Simulation summary

Within GFN1-xTB (tight binding), substitutional Sb on the Pt site (next to 2 S and 4 Se) in ordered PtS<sub>0.5</sub>Se<sub>1.5</sub> (Pm, no. 6) (1 in 8) is found to have a density of states within about 0.4 eV of the Fermi energy of 0.310 states/eV per atom.